tetragonal lithium indium oxide (+2.4% isotropic strain within the (001) plane) was studied in SCAN (remark: doubtful), where its hole eff. mass (directional harmonic avg.) equals 1.411 mₑ.
Within r²SCAN, SnTiO3 [Amm2] (under 5 GPa) is found to have a hole eff. mass (directional harmonic avg.) of 0.448 mₑ.
Ga3Al3AsP5 [P1] was studied in RPBE, where its hole eff. mass (directional harmonic avg.) equals 0.268 mₑ.
Within GGA-PBEsol, ordered Ga0.5Al0.5As [Cm] (+1.6% isotropic strain within the (100) plane) is found to have a hole eff. mass (directional harmonic avg.) of 0.148 mₑ, a strain energy of 5.698 meV per atom and an average in-plane normal stress (+ tensile, − compressive) of 2.450 GPa.
Within r²SCAN, Pb2ZrTiO6 [Pmm2] (+1.5% biaxial strain in the (001) plane) (remark: doubtful: the cells may differ in a second way, such as a distortion that only some of them made, so their differences needn't come from the stated change) is found to have a hole eff. mass (directional harmonic avg.) of 0.568 mₑ.
Within GGA-PBEsol, ordered Ga0.8Al0.2As [Imm2] (uniaxial strain ∥ [100]: -1.5%) is found to have a hole eff. mass (directional harmonic avg.) of 0.100 mₑ, a strain energy of 1.820 meV per atom and an applied uniaxial stress (σ > 0 for tension) of -1.695 GPa.
Within r²SCAN, titanium orthosilicate [P21] (using the SiGeO4 cell parameters) (remark: doubtful) is found to have a hole eff. mass (directional harmonic avg.) of 2.887 mₑ.
Within GGA-PBE, YLaSiGeO7 [P1] (+3.6% biaxial strain in the (010) plane) is found to have a hole eff. mass (directional harmonic avg.) of 2.821 mₑ.
Sc2InAlN4 [P3m1] was studied in GGA-PBEsol, where its hole eff. mass (directional harmonic avg.) equals 0.614 mₑ, its G_Hill equals 49.81 GPa, its polycrystalline Young's modulus (Hill) equals 134.4 GPa, its elastic stiffness c11 equals 239.7 GPa and its elastic stiffness c12 equals 128.7 GPa.
spinel CdAl2O4 [Fd-3m] (+0.8% uniaxial strain along [001]) was studied in GGA-PBEsol (remark: doubtful), where its hole eff. mass (directional harmonic avg.) equals 1.009 mₑ.
Within GGA-PBEsol, AgNaCl2 [R-3m] (remark: doubtful) is found to have a hole eff. mass (directional harmonic avg.) of 1.380 mₑ.
Within AM05, Mg4NAsCl2 [I-4m2] (remark: doubtful) is found to have a hole eff. mass (directional harmonic avg.) of 0.839 mₑ.